Simulation summary

Ni5Zn7Zr in C2, neutral Va_Zn (next to 5 Ni, 8 Zn and 1 Zr), 26-atom supercell, referenced to the pure elements
functional: r2SCAN
formation energy: 1.54 eV